Task: estimate the ωB97M-V with measured sublimation enthalpies result for the reaction Ru(acac)2(CO)2(g) + 18 O3(g) → Ru(s) + 12 CO2(g) + 7 H2(g) + 18 O2(g) (acac: acetylacetonate) (remark: this method missed its lab check).
Answer: ΔrH(298 K) -70.81 eV

Q: What does ωB97M(2) with measured sublimation enthalpies and rev-vdW-DF2's formation energy of the solid give for the reaction Pt(acac)2(g) + SiH4(g) → PtSi(s) + 2 CH3C(O)CHCCH2(g) + H2(g) + 2 H2O(g) (acac: acetylacetonate) (remark: the same calculation in ωB97M-V missed its lab check)?
A: The ΔrH(298 K) is 0.53 eV.

Task: estimate the ωB97M(2) with measured sublimation enthalpies and rev-vdW-DF2's formation energy of the solid result for the reaction Nb(CH3)3Cl2(g) + 6 SiH2I2(g) → NbSi2(s) + 3 SiI4(g) + SiCl2(g) + 9/2 H2(g) + 3 CH4(g) (remark: the same calculation in ωB97M-V missed its lab check).
Answer: ΔrH(298 K) -3.76 eV

Q: What does ωB97M-V with measured sublimation enthalpies and rev-vdW-DF2's formation energy of the solid give for the reaction Ni(PF3)4(g) + 2 SiH3CH3(g) → NiSi2(s) + 4 PF3(g) + 2 H2(g) + 2 CH4(g) (remark: this method missed its lab check)?
A: The ΔrH(298 K) is -0.69 eV.